DFT results

According to PET-OMat-S+D3(BJ) (machine-learned potential), a neutral vacancy on the tellurium sublattice in In₂TeSe [R3m, No. 160] (vs. pure elements, 28 atoms/cell) has a formation energy of 1.5 eV.

According to DFT-LDA, a neutral vacancy on the nitrogen sublattice (next to 2 Mg and 3 Sn) in MgSnN₂ (magnesium tin nitride) [P-6m2, No. 187] (vs. pure elements, 32 atoms/cell) (remark: doubtful: it includes the strain energy of another functional's geometry) has a formation energy of 1.4 eV.

At the GGA-PBE level, the neutral cobalt self-interstitial in Ru₃CoAl₆ [P3m1, No. 156] (vs. pure elements, 30 atoms/cell) (remark: doubtful: it includes the strain energy of another functional's geometry) shows a formation energy of -1.6 eV.

At the r²SCAN level, a neutral vacancy on the silicon sublattice (site 2 of 3) in V₂Si₃C₅ [P3m1, No. 156] (vs. pure elements, 40 atoms/cell) (remark: doubtful: it includes the strain energy of another functional's geometry) shows a formation energy of 6.1 eV.

According to GGA-PBEsol, a neutral tellurium-on-sulfur antisite in Hg₄STe₃ [Pmm2, No. 25] (vs. pure elements, 32 atoms/cell) (remark: doubtful) has a formation energy of 0.0 eV.

According to GGA-PBEsol, a neutral palladium-on-silicon antisite (site 1 of 2) in Pd₂Si (palladium silicide) [P31m, No. 157] (27-atom host supercell, Si-rich regime) (remark: doubtful) has a formation energy of 3.6 eV.

According to SevenNet-l3i5 (machine-learned potential), a neutral Si-on-Nb antisite in NbTi3Si4 [Pmmm] (32-atom cell, from the pure elements) has a formation energy of 0.1 eV.

At the GGA-PBEsol level, a neutral vacancy on the oxygen sublattice (site 3 of 4) in GeSi₃O₈ [C2, No. 5] (vs. pure elements, 24 atoms/cell) shows a formation energy of 5.1 eV.

According to AM05, a neutral vacancy on the titanium sublattice (site 2 of 3) in TiSiO₄ (titanium orthosilicate) [P2, No. 3] (vs. pure elements, 36 atoms/cell) has a formation energy of 14.8 eV.

According to GGA-PBE, a neutral vacancy on the tellurium sublattice in hexagonal molybdenum ditelluride (24-atom host supercell, Mo-rich regime) (remark: doubtful: it includes the strain energy of another functional's geometry) has a formation energy of 2.1 eV.

At the r²SCAN level, a neutral Se vacancy (site 2 of 4) in TaNb3Se8 [P2/m] (24-atom cell, from the pure elements) shows a formation energy of 2.6 eV.

At the PBE+D3(BJ) level, a neutral vacancy on the tungsten sublattice (site 1 of 2) in WMoS₃Se [P3m1, No. 156] (vs. pure elements, 36 atoms/cell) shows a formation energy of 6.4 eV.

According to r2SCAN+rVV10, the neutral oxygen self-interstitial in HfTiO₄ (hafnium titanate) [P2₁, No. 4] (vs. pure elements, 24 atoms/cell) (remark: doubtful: it includes the strain energy of another functional's geometry) has a formation energy of 1.7 eV.

At the BLYP level, a neutral carbon interstitial defect in Mn5Si3-type pentatantalum trisilicide (32-atom host supercell, Ta-rich regime) (remark: doubtful: it includes the strain energy of another functional's geometry) shows a formation energy of -2.7 eV.

According to GGA-PBEsol, a neutral N vacancy in ZrTiN2 [R-3m] (28-atom cell, from the pure elements) has a formation energy of 3.1 eV.

According to PET-OMat-S (machine-learned potential), a neutral zirconium-on-yttrium antisite (site 1 of 3) in YHfZr₂ [P3m1, No. 156] (vs. pure elements, 48 atoms/cell) has a formation energy of -0.2 eV.